First-principles data

## SrCu2Si2 in I4/mmm, r2SCAN-optimized geometry
PBEsol + Boltzmann transport with a constant mean free path results
remark: the same calculation in r2SCAN missed its lab check
normal Hall coefficient at 295 K (low field along a, negative for n-type conduction): 0.640 ×10⁻¹⁰ m³/C
initial slope dρ_H/dB of the ordinary Hall resistivity at 295 K for B ∥ c (negative if electron-like): -0.215 ×10⁻¹⁰ m³/C
ordinary Hall effect (OHE) coefficient averaged over orientations at 295 K (weak field, negative for electrons): 0.355 ×10⁻¹⁰ m³/C

## Zr5Sb3S in P63/mcm, r2SCAN structure
HSE06 + Boltzmann transport with a constant mean free path results
remark: the same calculation in r2SCAN missed its lab check; a component's sign depends on the scattering that is assumed; so anisotropic that a polycrystal's value can lie far from the mean
normal Hall coefficient at 295 K (low field along a, negative for n-type conduction): 2.84 ×10⁻¹⁰ m³/C
initial slope dρ_H/dB of the ordinary Hall resistivity at 295 K for B ∥ c (negative if electron-like): 19.6 ×10⁻¹⁰ m³/C
ordinary Hall effect (OHE) coefficient averaged over orientations at 295 K (weak field, negative for electrons): 8.41 ×10⁻¹⁰ m³/C

## Pd3TlH in Pm-3m, r2SCAN structure
r2SCAN + Boltzmann transport with a constant relaxation time results
remark: this method missed its lab check on Hall coefficients for a constant mean free path; the mean Hall coefficient's sign depends on the scattering that is assumed
normal Hall coefficient at 295 K (low field, negative for n-type conduction): -7.94 ×10⁻¹⁰ m³/C

## Y4PtGa12 in Im-3m, r2SCAN-optimized geometry
r2SCAN + Boltzmann transport with a constant relaxation time results
remark: this method missed its lab check on Hall coefficients for a constant mean free path
normal Hall coefficient at 295 K (low field, negative for n-type conduction): 5.14 ×10⁻¹⁰ m³/C

## tetragonal SnP
RPBE + Boltzmann transport with electron-phonon scattering results
remark: the same calculation in r2SCAN missed its lab check on Hall coefficients for a constant mean free path; so anisotropic that a polycrystal's value can lie far from the mean
normal Hall coefficient at 295 K (low field along a, negative for n-type conduction): -2.18 ×10⁻¹⁰ m³/C
initial slope dρ_H/dB of the ordinary Hall resistivity at 295 K for B ∥ c (negative if electron-like): -2.29 ×10⁻¹⁰ m³/C
ordinary Hall effect (OHE) coefficient averaged over orientations at 295 K (weak field, negative for electrons): -2.22 ×10⁻¹⁰ m³/C
phonon-limited Hall mobility at 295 K from direction-averaged transport coefficients: 21 cm²/Vs

## Zr2Zn in I4/mmm, r2SCAN-optimized geometry
LAK + Boltzmann transport with a constant relaxation time results
remark: the same calculation in r2SCAN missed its lab check on Hall coefficients for a constant mean free path; the lattice has imaginary phonons at 295 K in one or more functionals
normal Hall coefficient at 295 K (low field along a, negative for n-type conduction): -3.67 ×10⁻¹⁰ m³/C
initial slope dρ_H/dB of the ordinary Hall resistivity at 295 K for B ∥ c (negative if electron-like): -2.97 ×10⁻¹⁰ m³/C
ordinary Hall effect (OHE) coefficient averaged over orientations at 295 K (weak field, negative for electrons): -3.44 ×10⁻¹⁰ m³/C

## beta-W-type Nb3In, r2SCAN-optimized geometry
r2SCAN + Boltzmann transport with a constant relaxation time results
remark: this method missed its lab check on Hall coefficients for a constant mean free path; the lattice has imaginary phonons at 295 K in one or more functionals; the mean Hall coefficient's sign depends on the scattering that is assumed
normal Hall coefficient at 295 K (low field, negative for n-type conduction): 0.766 ×10⁻¹⁰ m³/C

## L12 Pd3Sn in Pm-3m, r2SCAN-optimized geometry
r2SCAN + spin-orbit coupling + Boltzmann transport with a constant relaxation time results
remark: the same calculation in r2SCAN missed its lab check on Hall coefficients for a constant mean free path
normal Hall coefficient at 295 K (low field, negative for n-type conduction): 40.6 ×10⁻¹⁰ m³/C

## LuCuSn in P63/mmc, r2SCAN-optimized geometry
r2SCAN + Boltzmann transport with a constant relaxation time results
remark: this method missed its lab check on Hall coefficients for a constant mean free path; the mean Hall coefficient's sign depends on the scattering that is assumed
normal Hall coefficient at 295 K (low field along a, negative for n-type conduction): 1.67 ×10⁻¹⁰ m³/C
initial slope dρ_H/dB of the ordinary Hall resistivity at 295 K for B ∥ c (negative if electron-like): 3.62 ×10⁻¹⁰ m³/C
ordinary Hall effect (OHE) coefficient averaged over orientations at 295 K (weak field, negative for electrons): 2.32 ×10⁻¹⁰ m³/C

## SrIrIn2 in Cmcm, r2SCAN cell and atomic positions, with b > c > a
PBEsol + Boltzmann transport with a constant relaxation time results
remark: the same calculation in r2SCAN missed its lab check on Hall coefficients for a constant mean free path; the mean Hall coefficient's sign depends on the scattering that is assumed; so anisotropic that a polycrystal's value can lie far from the mean
normal Hall coefficient at 295 K (low field along a, negative for n-type conduction): -1.99 ×10⁻¹⁰ m³/C
ordinary RH at 295 K (H ∥ b, low-field limit, negative if electron-like): 1.58 ×10⁻¹⁰ m³/C
initial slope dρ_H/dB of the ordinary Hall resistivity at 295 K for B ∥ c (negative if electron-like): 1.19 ×10⁻¹⁰ m³/C
ordinary Hall effect (OHE) coefficient averaged over orientations at 295 K (weak field, negative for electrons): 0.263 ×10⁻¹⁰ m³/C

## Li2AgIn in F-43m, r2SCAN structure
LAK + Boltzmann transport with a constant relaxation time results
remark: the same calculation in r2SCAN missed its lab check on Hall coefficients for a constant mean free path
normal Hall coefficient at 295 K (low field, negative for n-type conduction): 0.914 ×10⁻¹⁰ m³/C

## B2 YAl, r2SCAN-optimized geometry
r2SCAN + Boltzmann transport with a constant mean free path results
remark: this method missed its lab check
normal Hall coefficient at 295 K (low field, negative for n-type conduction): -4.34 ×10⁻¹⁰ m³/C

## Ca3Au4 in R-3, r2SCAN-optimized geometry
HSE06 + Boltzmann transport with a constant mean free path results
remark: the same calculation in r2SCAN missed its lab check
normal Hall coefficient at 295 K (low field along a, negative for n-type conduction): -1.04 ×10⁻¹⁰ m³/C
initial slope dρ_H/dB of the ordinary Hall resistivity at 295 K for B ∥ c (negative if electron-like): -3.43 ×10⁻¹⁰ m³/C
ordinary Hall effect (OHE) coefficient averaged over orientations at 295 K (weak field, negative for electrons): -1.83 ×10⁻¹⁰ m³/C

## YZnSn in P63/mmc, r2SCAN-optimized geometry
LAK + Boltzmann transport with a constant relaxation time results
remark: the same calculation in r2SCAN missed its lab check on Hall coefficients for a constant mean free path
normal Hall coefficient at 295 K (low field along a, negative for n-type conduction): -10.2 ×10⁻¹⁰ m³/C
initial slope dρ_H/dB of the ordinary Hall resistivity at 295 K for B ∥ c (negative if electron-like): 10.1 ×10⁻¹⁰ m³/C
ordinary Hall effect (OHE) coefficient averaged over orientations at 295 K (weak field, negative for electrons): -3.46 ×10⁻¹⁰ m³/C

## CaCuIn2 in Cmcm, r2SCAN cell and atomic positions, with b > c > a
r2SCAN + Boltzmann transport with a constant mean free path results
remark: this method missed its lab check
normal Hall coefficient at 295 K (low field along a, negative for n-type conduction): -3.14 ×10⁻¹⁰ m³/C
ordinary RH at 295 K (H ∥ b, low-field limit, negative if electron-like): 3.23 ×10⁻¹⁰ m³/C
initial slope dρ_H/dB of the ordinary Hall resistivity at 295 K for B ∥ c (negative if electron-like): 2.58 ×10⁻¹⁰ m³/C
ordinary Hall effect (OHE) coefficient averaged over orientations at 295 K (weak field, negative for electrons): 0.891 ×10⁻¹⁰ m³/C

## monoclinic CoGe in C2/m, r2SCAN structure, axes b < c < a
LAK + Boltzmann transport with a constant mean free path results
remark: the same calculation in r2SCAN missed its lab check; so anisotropic that a polycrystal's value can lie far from the mean
ordinary Hall effect (OHE) coefficient averaged over orientations at 295 K (weak field, negative for electrons): 0.430 ×10⁻¹⁰ m³/C

## Zr5CuSn3 in P63/mcm, r2SCAN-optimized geometry
HSE06 + Boltzmann transport with a constant relaxation time results
remark: the same calculation in r2SCAN missed its lab check on Hall coefficients for a constant mean free path; a component's sign depends on the scattering that is assumed; may not be converged; so anisotropic that a polycrystal's value can lie far from the mean
normal Hall coefficient at 295 K (low field along a, negative for n-type conduction): -1.26 ×10⁻¹⁰ m³/C
initial slope dρ_H/dB of the ordinary Hall resistivity at 295 K for B ∥ c (negative if electron-like): 7.49 ×10⁻¹⁰ m³/C
ordinary Hall effect (OHE) coefficient averaged over orientations at 295 K (weak field, negative for electrons): 1.66 ×10⁻¹⁰ m³/C

## TaCoSi in Pnma, r²SCAN geometry, b < a < c setting
PBEsol + Boltzmann transport with a constant mean free path results
remark: the same calculation in r2SCAN missed its lab check; the mean Hall coefficient's sign depends on the scattering that is assumed
normal Hall coefficient at 295 K (low field along a, negative for n-type conduction): -11.4 ×10⁻¹⁰ m³/C
ordinary RH at 295 K (H ∥ b, low-field limit, negative if electron-like): 14.9 ×10⁻¹⁰ m³/C
initial slope dρ_H/dB of the ordinary Hall resistivity at 295 K for B ∥ c (negative if electron-like): 19.4 ×10⁻¹⁰ m³/C
ordinary Hall effect (OHE) coefficient averaged over orientations at 295 K (weak field, negative for electrons): 7.63 ×10⁻¹⁰ m³/C

## TiCuSi in Pnma, r2SCAN structure, axes b < a < c
r2SCAN + Boltzmann transport with a constant relaxation time results
remark: this method missed its lab check on Hall coefficients for a constant mean free path
normal Hall coefficient at 295 K (low field along a, negative for n-type conduction): 0.712 ×10⁻¹⁰ m³/C
ordinary RH at 295 K (H ∥ b, low-field limit, negative if electron-like): 5.46 ×10⁻¹⁰ m³/C
initial slope dρ_H/dB of the ordinary Hall resistivity at 295 K for B ∥ c (negative if electron-like): 2.86 ×10⁻¹⁰ m³/C
ordinary Hall effect (OHE) coefficient averaged over orientations at 295 K (weak field, negative for electrons): 3.01 ×10⁻¹⁰ m³/C

## shandite-type Pd3Pb2Se2, r2SCAN-optimized geometry
r2SCAN + spin-orbit coupling + Boltzmann transport with a constant relaxation time results
remark: the same calculation in r2SCAN missed its lab check on Hall coefficients for a constant mean free path; the mean Hall coefficient's sign depends on the scattering that is assumed
normal Hall coefficient at 295 K (low field along a, negative for n-type conduction): -20.3 ×10⁻¹⁰ m³/C
initial slope dρ_H/dB of the ordinary Hall resistivity at 295 K for B ∥ c (negative if electron-like): 6.76 ×10⁻¹⁰ m³/C
ordinary Hall effect (OHE) coefficient averaged over orientations at 295 K (weak field, negative for electrons): -11.3 ×10⁻¹⁰ m³/C

## arsenopyrite-type CoSb2, r²SCAN geometry, b < a < c setting
LAK + Boltzmann transport with a constant relaxation time results
remark: the same calculation in r2SCAN missed its lab check on Hall coefficients for a constant mean free path; its Fermi surface is small, so slight doping could change this greatly; a component's sign depends on the scattering that is assumed
ordinary Hall effect (OHE) coefficient averaged over orientations at 295 K (weak field, negative for electrons): 181 ×10⁻¹⁰ m³/C

## La3ZrSb5 in P63/mcm, r2SCAN-optimized geometry
r2SCAN + Boltzmann transport with a constant relaxation time results
remark: this method missed its lab check on Hall coefficients for a constant mean free path; without dispersion, so weakly bound layers or chains may lie too far apart; may not be converged; so anisotropic that a polycrystal's value can lie far from the mean
normal Hall coefficient at 295 K (low field along a, negative for n-type conduction): 9.33 ×10⁻¹⁰ m³/C
initial slope dρ_H/dB of the ordinary Hall resistivity at 295 K for B ∥ c (negative if electron-like): -1.48 ×10⁻¹⁰ m³/C
ordinary Hall effect (OHE) coefficient averaged over orientations at 295 K (weak field, negative for electrons): 5.72 ×10⁻¹⁰ m³/C

## KRh2P2 in I4/mmm, r2SCAN-optimized geometry
HSE06 + Boltzmann transport with a constant relaxation time results
remark: the same calculation in r2SCAN missed its lab check on Hall coefficients for a constant mean free path; a component's sign depends on the scattering that is assumed; so anisotropic that a polycrystal's value can lie far from the mean
normal Hall coefficient at 295 K (low field along a, negative for n-type conduction): 1.47 ×10⁻¹⁰ m³/C
initial slope dρ_H/dB of the ordinary Hall resistivity at 295 K for B ∥ c (negative if electron-like): -5.77 ×10⁻¹⁰ m³/C
ordinary Hall effect (OHE) coefficient averaged over orientations at 295 K (weak field, negative for electrons): -0.946 ×10⁻¹⁰ m³/C

## Mg2Ir5SiB2 in P4/mbm, r2SCAN-optimized geometry
PBEsol + Boltzmann transport with a constant mean free path results
remark: the same calculation in r2SCAN missed its lab check; the mean Hall coefficient's sign depends on the scattering that is assumed; so anisotropic that a polycrystal's value can lie far from the mean
normal Hall coefficient at 295 K (low field along a, negative for n-type conduction): 4.37 ×10⁻¹⁰ m³/C
initial slope dρ_H/dB of the ordinary Hall resistivity at 295 K for B ∥ c (negative if electron-like): -12.2 ×10⁻¹⁰ m³/C
ordinary Hall effect (OHE) coefficient averaged over orientations at 295 K (weak field, negative for electrons): -1.15 ×10⁻¹⁰ m³/C